trigonal ordered Cd0.5Zn0.5Te in P3m1
functional: MACE-MPA-0 (machine-learned potential)
V/N: 33 Å^3/atom

Zr2AgAuHg4 in Amm2
functional: DFT (r2SCAN)
crystallographic density Dx: 13.20 g/cm3
mean NN distance: 2.946 Å
lattice parameter a: 4.753 Å
b lattice parameter: 6.314 Å
c: 10.81 Å
mean distance between the mercury site and the 11 closest atoms: 3.056 Å

rhombohedral FHfN in R-3m
functional: DFT (r2SCAN)
directionally averaged hole effective mass (harmonic mean): 1.370 mₑ
Hill shear modulus: 69.43 GPa
E_Hill: 186.7 GPa
elastic constant C11: 335.8 GPa
elastic constant C12: 165.0 GPa

SiGe7 in P-4m2
functional: DFT (PBEsol)
calculated direct band gap: 0.310 eV

Li8Ga in I4/mmm
functional: mBEEF
E_form: -0.1 eV/atom

rhombohedral AgF6Na2Tl in R3, at a pressure of 5 GPa
functional: DFT (r2SCAN)
CBM effective mass: 0.60 mₑ

trigonal AlGa3SSe3 in P3m1, +1.5% (0001) biaxial strain
functional: PET-MAD-S 1.6+D3(BJ) (machine-learned potential)
E_strain: 4.103 meV atom⁻¹
average in-plane stress (σxx + σyy)/2 (tensile > 0): 1.795 GPa

Ba6SnO8 in Fm-3m
functional: PET-MAD-S 1.6 (machine-learned potential)
V/N: 21 Å^3/atom

Ba2YInAg2S2Se4 in C2/m, +0.75% uniaxial strain along [100]
functional: DFT (PBEsol)
calculated Eg: 0.6 eV

RuAs4 in C2221
functional: r²SCAN+D3(BJ)
E_form: -0.3 eV/atom

tetragonal BiLa in P4/mmm, at a pressure of 1.5 GPa
functional: hybrid DFT (HSE06)
mean density of states in a window of roughly ±0.2 eV centred on EF: 0.461 states/eV per atom

orthorhombic CrMgRu2Zn in Pmmn
functional: PET-OMat-S (machine-learned potential)
remark: without LO-TO splitting
highest optical phonon frequency at Γ: 332 1/cm